{"compound": "monoclinic hafnium(IV) selenite (Hf(SeO₃)₂)", "space_group": "P2₁/c, no. 14", "method": "DFT (r2SCAN)", "m_e*[010] [m_e]": 0.78, "electron effective mass m* parallel to the reciprocal axis a* [m_e]": 0.89, "m_e* along c [m_e]": 2.5}
{"compound": "TlS2Cl4", "space_group": "P1", "method": "r2SCAN+rVV10", "average Tl Bader charge [e]": 1.04, "average S Bader charge [e]": 0.26, "average Cl Bader charge [e]": -0.39}
{"compound": "monoclinic NaCaF₄", "space_group": "C2/m, no. 12", "method": "DFT (r2SCAN)", "first-neighbor distance r(F–F) [Å]": 2.04, "shortest Na–F distance [Å]": 2.25, "shortest Ca–F distance [Å]": 2.29}
{"compound": "hexagonal Zr₃Ti₃Sn₂Si", "space_group": "P6̄2m, no. 189", "method": "DFT (r2SCAN)", "shear modulus [GPa]": 68.0, "E [GPa]": 172, "Poisson's ratio (μ)": 0.26, "crystallographic density D_x [g/cm3]": 6.36, "K [GPa]": 119, "universal anisotropy factor A_U": 0.70}
{"compound": "monoclinic InPu₂F₈", "space_group": "Cm, no. 8", "method": "r2SCAN+U", "theoretical E_g (with SOC) [eV]": 0.00}
{"compound": "cubic Cu₃B₇O₁₃Cl boracite", "method": "r2SCAN+U", "theoretical band gap E_g [eV]": 1.99}
{"compound": "cubic Rb₃Mn₄F₁₂", "space_group": "Im3̄m, no. 229", "method": "r2SCAN+U", "average Rb Bader charge [e]": 0.90, "average Mn Bader charge [e]": 1.77, "average F Bader charge [e]": -0.81}
{"compound": "tetragonal Cr₂Mn₂Fe₂GeSi", "space_group": "P4̄m2, no. 115", "method": "DFT (r2SCAN)", "DOS at the Fermi level [per eV per atom]": 0.68}
{"compound": "TlC3ON3", "space_group": "C2/c", "method": "hybrid DFT (HSE06)", "theoretical band gap E_g [eV]": 2.85}
{"compound": "hexagonal Cs₃Mo₂O₇Br", "space_group": "P6₃/mmc, no. 194", "method": "r2SCAN shifted to the HSE06 gap", "RI (long-wavelength limit)": 1.82, "electronic part of the relative permittivity (ε_el)": 3.33, "n(589 nm)": 1.86, "birefringence Δn at long wavelengths": 0.068, "birefringence at a wavelength of 589 nm": 0.073, "V_d": 31}
{"compound": "rhombohedral Rb₂BiTeO₆", "space_group": "R3̄m, no. 166", "method": "DFT (r2SCAN)", "formation energy per atom [eV atom⁻¹]": -1.35}
{"compound": "monoclinic Li₃GeF₇", "space_group": "Cm, no. 8", "method": "DFT (r2SCAN)", "formation energy per atom [eV atom⁻¹]": -2.93}
{"compound": "triclinic Pr₂SiO₄(CN₂)", "space_group": "P1̄, no. 2", "method": "DFT (r2SCAN)", "m_h* (3° from a) [m_e]": 0.64, "effective mass of holes in a direction inclined at 21° to [11̄1̄] [m_e]": 4.0, "effective mass of holes in a direction inclined at 17° to [011̄] [m_e]": 9.2}
{"compound": "orthorhombic ScPdAg", "space_group": "Cmcm, no. 63", "method": "DFT (r2SCAN)", "Im ε_inter at ħω = 3 eV": 11, "Im ε_inter at ħω = 5 eV": 9.7}
{"compound": "HfTiFe2Rh2Al2", "space_group": "P-4m2", "method": "DFT (r2SCAN)", "net spin moment [μB/atom]": 0.00}
{"compound": "TaFeRuPt", "space_group": "Pmmm", "method": "DFT (r2SCAN)", "single-crystal elastic constant C11 [GPa]": 398, "single-crystal elastic constant C12 [GPa]": 220, "single-crystal elastic constant C13 [GPa]": 189, "single-crystal elastic constant C22 [GPa]": 336, "single-crystal elastic constant C23 [GPa]": 181, "single-crystal elastic constant C33 [GPa]": 346}